Calculated properties

Cu(111) with adsorbed O3 by detailed balance with unit sticking on rev-vdW-DF2 (remark: this method missed its lab check on binding energies; some starts fell apart, so it may be short-lived) → log10 of the desorption rate constant in s⁻¹ (200 °C) -8.5, log10 of the desorption rate constant in s⁻¹ (300 °C) -4.1, log10 of the desorption rate constant in s⁻¹ (400 °C) -1.1
divanadium phosphide (Pnma), geometry optimized at the r²SCAN level, axis convention b < a < c by r²SCAN + Boltzmann transport with a constant mean free path (remark: not checked against measurements) → transverse orbital magnetoresistance Δρ/ρ (averaged over three axes, with field times mean free path at 100 T nm) 2.4 %, transverse orbital magnetoresistance Δρ/ρ (averaged over three axes, with field times mean free path at 1000 T nm) 50 %, longitudinal orbital magnetoresistance Δρ/ρ (averaged over three axes, with field times mean free path at 100 T nm) 1.3 %, longitudinal orbital magnetoresistance Δρ/ρ (averaged over three axes, with field times mean free path at 1000 T nm) 23 %
iridium (Fm-3m), S_Ir at the (111) intrinsic stacking fault by PBEsol on r²SCAN geometries (remark: not checked against measurements; a lower structure may be missing) → segregation energy (on the site nearest the fault plane, negative if bound) -0.347 eV
cluster of 5 Co atoms on Si(111) with each top Si atom bonded to one CH3, minimum-energy configuration found, non-reacted with the surface by rev-vdW-DF2 (remark: the same calculation in r2SCAN+rVV10 missed its lab check; may include a change of the surface itself; an atom lies within the surface; rests on an intact structure that is metastable against reacting with the surface) → energy per atom relative to the bulk metal 2.03 eV, binding energy per atom against free atoms (positive if bound) 3.14 eV, energy to split into adsorbed clusters of 3 and 2 atoms -3.22 eV
bare Ru(0001) slab, reaction CoCp(CO)2 → Co(C5H5)(CO)* + CO* (CoCp(CO)2 = dicarbonyl(cyclopentadienyl)cobalt) at a full inhibitor layer of aniline (bound by aniline → C6H6N* + ½ H2; 1.9 per nm²), less one molecule per cell,, 1.57 nm² periodic slab, gas held at 10 Pa by transition-state theory on rev-vdW-DF2//r²SCAN+rVV10 (remark: not checked against measurements; the product can fall back, so it assumes a further step that takes 1 s; with estimated vibrations) → log10 of the net rate per site in s⁻¹, ignoring competing reactions (150 °C) 3.9, log10 of the net rate per site in s⁻¹, ignoring competing reactions (250 °C) 3.3, log10 of the net rate per site in s⁻¹, ignoring competing reactions (350 °C) 2.8
amorphous InGaO_x (In/Ga = 3/1), In atom (bonded to 6 O at 2.13 to 2.43 Å), defect-free quenched configuration #3 by r²SCAN with semicore states (remark: such values missed their lab check, which had only other elements; a learned potential made the glass) → quadrupole coupling C_Q of ¹¹⁵In 134 MHz
amorphous 4:1:1 indium-gallium-zinc oxide, O atom (bonded to 2 In and 1 Zn; 3.92 Å from the defect) at interstitial H (charge -1; as H on metal; nearest metals In at 1.9 Å, Zn at 2.0 Å, In at 2.0 Å, Ga at 3.2 Å and In at 3.5 Å) by r²SCAN (remark: not checked against measurements; a learned potential made the glass; usually not the lowest form at this charge; without the cell's charged background, about 0.2 eV higher per unit of positive charge; with the core hole its sign may differ) → initial-state O 1s binding-energy shift (relative to its element's mean in the defect-free film) -0.37 eV, initial-state O 1s binding-energy shift (relative to the same atom without the defect) 0.01 eV
zinc-blende GaAs (F-43m), interstitial N, charge 0, spin 1/2, about C2v symmetry, nucleus: N with 1 As at 1.78 Å and 2 Ga at 1.91 to 1.92 Å, part of the defect, 1.78 Å from the atom with the most spin by r²SCAN on HSE06 geometries → quadrupole coupling eQVzz/h of ¹⁴N -4.32 MHz, net spin on the atom (in its Voronoi cell) 0.071 electrons
amorphous HfO2 with 6.7×10¹⁴ OH/cm², reaction APTES → Si(OEt)2(C3H8N)* + OEt* (with further changes of bonds; APTES = (3-aminopropyl)triethoxysilane), A = 1.19 nm² per cell by r²SCAN+rVV10 (remark: this method missed its lab check on barriers; a lower path may exist; one patch of a glass that a learned potential made) → activation barrier (from the adsorbed state) 0.83 eV, transition-state energy (relative to the separated reactants) -1.26 eV
amorphous 3:1:2 indium-gallium-zinc oxide, O atom (neighbours In at 2.06 Å (which has 5 O), In at 2.08 Å (6 O), In at 2.10 Å (6 O)), 1 eV broadening applied, energies calibrated with the experimental ZnO peak, for defect-free quenched realization 4 after reorganising to a lower-energy structure by r²SCAN with half a core hole (remark: such values missed their lab check; a learned potential made the glass) → onset of the O K-edge absorption (where the cross-section reaches 0.25 Mb) 530.89 eV, centroid of the O K-edge absorption (over 528 to 548 eV) 538.50 eV, peak energy of the O K-edge absorption (1st of 3 peaks) 533.3 eV, peak energy of the O K-edge absorption (2nd of 3 peaks) 537.3 eV, peak energy of the O K-edge absorption (3rd of 3 peaks) 540.0 eV
low-density amorphous InGaZnO4 (4.75 g/cm³), O atom (bonded to 2 In and 1 Ga; 2.93 Å from the defect) at interstitial H (charge +1; as a hydroxyl; nearest metals In at 2.5 Å, In at 2.6 Å, In at 2.7 Å, Zn at 2.9 Å and Ga at 3.2 Å) by LAK on r²SCAN geometries (remark: such values missed their lab check; a learned potential made the glass) → quadrupole coupling C_Q of ¹⁷O 4.92 MHz
pair of neutral Zr and Bi atoms in vacuum, unrestricted formalism, lowest electronic state obtained by scalar-relativistic r²SCAN (remark: spin-contaminated, so the true ground state's may differ) → net number of unpaired spins (1.2 Å apart) 1
pair of neutral Ca and La atoms in vacuum, lowest state found, referenced to the free atoms by scalar-relativistic LDA (remark: not checked against measurements) → interaction energy (2 Å apart) 2.819 eV, interaction energy (2.2 Å apart) 0.637 eV, interaction energy (2.4 Å apart) -0.250 eV, interaction energy (2.6 Å apart) -0.764 eV, interaction energy (2.8 Å apart) -1.004 eV
gas-phase reaction Si(OMe)3(OCH2CF3) → Si(OMe)3 + OCH2CF3 by r²SCAN-D4//PBE0-D3(BJ) (remark: not checked against measurements) → bond dissociation enthalpy at 298 K 491.5 kJ/mol
SnNi2P (Pnma), relaxed using the r2SCAN functional, b the shortest axis and a the longest by r²SCAN + Boltzmann transport with a constant relaxation time (remark: this method missed its lab check on Hall coefficients for a constant mean free path; so anisotropic that a polycrystal's value can lie far from the mean) → ordinary weak-field Hall coefficient at 295 K (negative if electron-like) (field along a) 3.30 ×10⁻¹⁰ m³/C, ordinary weak-field Hall coefficient at 295 K (negative if electron-like) (field along b) -0.254 ×10⁻¹⁰ m³/C, ordinary weak-field Hall coefficient at 295 K (negative if electron-like) (field along c) 1.98 ×10⁻¹⁰ m³/C, ordinary weak-field Hall coefficient at 295 K (negative if electron-like) (averaged over directions) 1.67 ×10⁻¹⁰ m³/C
amorphous 1:1:2 indium-gallium-zinc oxide, Ga atom (neighbours O at 1.88, 1.89, 1.91 and 2.00 Å; nearest metal Zn at 2.77 Å; 1.77 Å from the defect) with the most spin in its sphere at an O vacancy (charge +1; the missing O was bonded to 2 In and 1 Ga; nearest metals Ga at 1.8 Å, In at 2.2 Å, In at 2.2 Å, Ga at 3.3 Å and Ga at 3.5 Å) by LAK on r²SCAN geometries (remark: not checked against measurements; a learned potential made the glass; it may ionize in a larger cell; the isotropic part lacks core polarization; this form is never the stable one in HSE06) → isotropic ⁶⁹Ga hyperfine coupling 760 MHz, principal ⁶⁹Ga hyperfine value (smallest in size) 721 MHz, principal ⁶⁹Ga hyperfine value (middle in size) 723 MHz, principal ⁶⁹Ga hyperfine value (largest in size) 837 MHz
Rh(111) with adsorbed CH3C(C)OH by rev-vdW-DF2 (remark: this method missed its lab check) → formation energy (against CH4(g), H2O(g) and H2(g)) 2.34 eV
Cl-covered Si(001)-2×1, reaction P(SiH3)3(g) + Cl* → P(SiH3)2* + SiH3Cl(g) (exchange with a surface group; the two bonds swap partners) at a surface Ge atom next to Si, 2.36 nm² cell by r²SCAN+rVV10 (remark: not checked against measurements; includes a rearrangement after desorption) → desorption energy of the gaseous product -0.30 eV
polar orthorhombic (Pca21) ZrO2, (001) film at +3% biaxial strain by r²SCAN+rVV10 → volume per cation site 35.39 Å³, mean polar displacement of the anions from their fluorite sites 0.243 Å, mean in-plane stress (positive if tensile) 11.0 GPa
Mn–Mn pair (neutral atoms, isolated), unrestricted formalism, lowest electronic state obtained by scalar-relativistic r²SCAN → expectation value of S² (0.5 Å apart) 2.01, expectation value of S² (0.6 Å apart) 2.01, expectation value of S² (0.7 Å apart) 2.02, expectation value of S² (0.8 Å apart) 2.02, expectation value of S² (0.9 Å apart) 2.01, expectation value of S² (1 Å apart) 2.01
gaseous HCOOMe, name: methyl formate by ωB97M-V//ωB97X-D3(BJ) → vertical ionization energy 11.03 eV, adiabatic ionization energy 10.65 eV
vapor-phase ligand metathesis of SiHCl3 with TiCl4 giving SiCl4 and TiHCl3 by transition-state theory with Eckart tunneling on r²SCAN-D4//ωB97X-D3(BJ) (remark: not checked against measurements) → log10 of the rate constant in cm³ molecule⁻¹ s⁻¹ (100 °C, high-pressure limit) -31.9, log10 of the rate constant in cm³ molecule⁻¹ s⁻¹ (200 °C, high-pressure limit) -28.3, log10 of the rate constant in cm³ molecule⁻¹ s⁻¹ (300 °C, high-pressure limit) -25.9, log10 of the rate constant in cm³ molecule⁻¹ s⁻¹ (400 °C, high-pressure limit) -24.2
hydroxylated (010) surface of β-Ga2O3 with terminal and bridging OH densities of 5.8 and 5.8 nm⁻², respectively, reaction OH* + EtSH → SEt* + H2O (surface group's replacement), A = 1.37 nm² per surface cell by r²SCAN+rVV10 (remark: not checked against measurements) → activation barrier (from the adsorbed state) 0.39 eV, transition-state energy (relative to the separated reactants) -0.43 eV, reverse barrier (from the adsorbed products) 0.38 eV, overall barrier (largest rise from any state to a later one, desorption included) 0.62 eV
the gas-phase reaction MoO2Br2 + cyclo[OSiH2OSiH2] → MoO2(OSiH2OSiH2Br)Br, second reactant: a molecular model of a siloxane ring of two Si; surface modeled: silica by transition-state theory with Eckart tunneling on PW6B95-D3(BJ)//ωB97X-D3(BJ) (remark: not checked against measurements; overstated, as the saddle lies below the reactants) → log10 of the rate constant in cm³ molecule⁻¹ s⁻¹ (100 °C, high-pressure limit) -14.7, log10 of the rate constant in cm³ molecule⁻¹ s⁻¹ (200 °C, high-pressure limit) -14.7, log10 of the rate constant in cm³ molecule⁻¹ s⁻¹ (300 °C, high-pressure limit) -14.7, log10 of the rate constant in cm³ molecule⁻¹ s⁻¹ (400 °C, high-pressure limit) -14.7
amorphous 1:3:2 indium-gallium-zinc oxide, Ga atom (with a share of the trapped electrons; neighbours O at 1.87, 1.88 and 1.90 Å; nearest metal Ga at 2.57 Å; 1.66 Å from the defect) at an O vacancy (charge 0; the missing O was bonded to 3 Ga; nearest metals Ga at 1.4 Å, Ga at 1.7 Å, Ga at 1.9 Å, Zn at 3.5 Å and Zn at 3.5 Å) by LAK ΔSCF on r²SCAN geometries (remark: not checked against measurements; a learned potential made the glass) → core-level Ga 2p binding-energy shift (relative to its element's mean in the defect-free film) -0.67 eV
decomposition of chemisorbed or physisorbed SiCl2N(CH3)2 to surface-bound SiClN(CH3)2 and Cl on Ni/Si-terminated NiSi(111) by harmonic transition-state theory on rev-vdW-DF2 (remark: this method missed its lab check on barriers) → log10 of the forward rate constant in s⁻¹ (200 °C) 3.5, log10 of the forward rate constant in s⁻¹ (300 °C) 5.1, log10 of the forward rate constant in s⁻¹ (400 °C) 6.2
pseudomorphic Ni/fcc-Co(111), 1 ML film by r²SCAN+rVV10 → work function 4.70 eV, shortest distance from the first layer to substrate Co 2.44 Å, Bader charge per atom of the first layer -0.09 e, magnitude of the top layer's Hirshfeld spin moment per atom 0.82 μB, top layer's d-band centre relative to the Fermi level -1.91 eV
gas-phase dissociative ionization e⁻ + GeH2(NMe2) → GeH2 + NMe2⁺ + 2 e⁻ by r²SCAN-D4//ωB97X-D3(BJ) (remark: not checked against measurements; a ground state's spin is unsure; the ion is taken intact, though it has a lower isomer) → thermochemical threshold energy at 0 K 10.77 eV
gas-phase reaction PdCp(allyl) + H2O → Pd(allyl)(OH) + CpH by transition-state theory on r²SCAN-D4//PBE0-D3(BJ) (remark: not checked against measurements; the saddle lies below the separated products; the barrier from the reactants' complex may be much higher) → log10 of the rate per molecule in s⁻¹ under 100 Pa of the co-reactant (200 °C) -5.0, log10 of the rate per molecule in s⁻¹ under 100 Pa of the co-reactant (300 °C) -2.7, log10 of the rate per molecule in s⁻¹ under 100 Pa of the co-reactant (400 °C) -1.4
zinc-blende-type AlN alloyed with Lu at a cation fraction of 50%, relaxed lattice parameters and positions (zero stress), one Al24Lu24N48 SQS, no configurational averaging by r²SCAN (remark: not checked against measurements) → lattice constant a 4.735 Å
an O vacancy near the interface of amorphous HfO2 on amorphous In2O3, 5.3 Å into the amorphous In2O3 from interface 2, at a site bonded to 4 In by HISS (remark: one site in one model; shallow levels aren't counted; the defect moves or rebonds away from this site; a lower structure may be missing) → stable charge across the gap of amorphous In2O3 2 e
amorphous Si42C10O64 cell representing H-free SiOC with 9 at.% C, one H2O molecule, most stable site in a single supercell, center 2.11 Å from the nearest unperturbed host atom, shortest guest–host distance d(O–Si) = 1.85 Å by r²SCAN on r²SCAN+rVV10 geometries (remark: not checked against measurements; the glass is a bond-switching model; for the intact gas, which may also react with the glass) → solution energy (from the free gas, negative if bound) -0.68 eV